First-principles data

crystal	symmetry	system	theory	Sb magnetic moment at the saddle point [Bohr magnetons]	defect relaxation volume in the saddle-point configuration [Å^3]	nearest antimony-vanadium distance at the transition state [Å]	nearest antimony-aluminum distance at the transition state [Å]
hexagonal vanadium aluminum carbide	P6_3/mmc, #194	Sb diffusion via vacancies, on Al's site, paired with a vacancy of Al	r2SCAN meta-GGA	0	4.6	2.72	2.74